Simulation summary

Crystal & Space group & Method & Remark & Result \\
\hline
Co1 Fe5 O8 & F-43m, No. 216 & r²SCAN+U & - & maximum local magnetic moment 4.00 μB; J_s 1.00 T; energy advantage of parallel spin alignment over the best alternative arrangement -98 meV per magnetic atom \\
Cr1 Li5 Mn3 Sb4 & Cm, No. 8 & DFT (r2SCAN) & - & maximum local magnetic moment 4.18 μB; J_s 0.00 T; energy advantage of parallel spin alignment over the best alternative arrangement -324 meV per magnetic atom \\
iron(II) chromate (FeCrO4) & Cmmm, No. 65 & r²SCAN+U & - & maximum local magnetic moment 3.84 μB; J_s 0.00 T; absolute value of the spin polarization at E_F 0.0 %; energy advantage of parallel spin alignment over the best alternative arrangement -33 meV per magnetic atom \\
Sr2Sc6O3 & I4/mmm & DFT (r2SCAN) & - & maximum local magnetic moment 0.60 μB; J_s 0.00 T; absolute value of the spin polarization at E_F 0.0 %; energy advantage of parallel spin alignment over the best alternative arrangement -35 meV per magnetic atom \\
K4V7SbO20 & Pm & r²SCAN+U & - & maximum local magnetic moment 0.69 μB; J_s 0.00 T; energy advantage of parallel spin alignment over the best alternative arrangement -3 meV per magnetic atom \\
Eu1 Ni1 Si3 & I4mm, No. 107 & DFT-PBE & - & maximum local magnetic moment 6.59 μB; J_s 0.94 T; absolute value of the spin polarization at E_F 35 %; energy advantage of parallel spin alignment over the best alternative arrangement 5 meV per magnetic atom \\
Cl3 Cr1 Tl1 & C2/c, No. 15 & r²SCAN+U & - & maximum local magnetic moment 3.47 μB; J_s 0.37 T; energy advantage of parallel spin alignment over the best alternative arrangement 4 meV per magnetic atom \\
Cs4 F12 Mn3 & P2/m, No. 10 & r²SCAN+U & the magnetic order is undecided & maximum local magnetic moment 4.24 μB; J_s 0.10 T; energy advantage of parallel spin alignment over the best alternative arrangement -18 meV per magnetic atom \\
HgReCl6 & C2 & r²SCAN+rVV10 & - & maximum local magnetic moment 1.75 μB; J_s 0.00 T; energy advantage of parallel spin alignment over the best alternative arrangement -40 meV per magnetic atom \\
F1 O2 Ti2 & C2/c, No. 15 & r²SCAN+U & - & maximum local magnetic moment 0.97 μB; J_s 0.00 T; energy advantage of parallel spin alignment over the best alternative arrangement -47 meV per magnetic atom \\
K1 La1 O6 Tc2 & P4/mmm, No. 123 & DFT (r2SCAN) & - & maximum local magnetic moment 1.38 μB; J_s 0.00 T; energy advantage of parallel spin alignment over the best alternative arrangement -400 meV per magnetic atom \\
Co1 F4 Sr1 & C2/c, No. 15 & PBE+U & - & maximum local magnetic moment 2.58 μB; J_s 0.00 T; energy advantage of parallel spin alignment over the best alternative arrangement -2 meV per magnetic atom \\
Ir1 Na1 O6 Sb1 & P2/c, No. 13 & DFT (r2SCAN) & - & maximum local magnetic moment 0.83 μB; J_s 0.00 T; energy advantage of parallel spin alignment over the best alternative arrangement -33.8 meV per magnetic atom \\
Br2 Cr1 P2 Si2 & Cm, No. 8 & DFT (r2SCAN) & - & maximum local magnetic moment 3.50 μB; J_s 0.00 T; energy advantage of parallel spin alignment over the best alternative arrangement -49 meV per magnetic atom \\
GdTiVB6 & Pmma & DFT-PBE & - & maximum local magnetic moment 6.87 μB; J_s 0.93 T; absolute value of the spin polarization at E_F 2 %; energy advantage of parallel spin alignment over the best alternative arrangement 0.0 meV per magnetic atom \\
Ge1 Ni3 V2 & P6_3/mmc, No. 194 & DFT (r2SCAN) & - & maximum local magnetic moment 1.36 μB; J_s 0.65 T; absolute value of the spin polarization at E_F 5 %; energy advantage of parallel spin alignment over the best alternative arrangement 5 meV per magnetic atom \\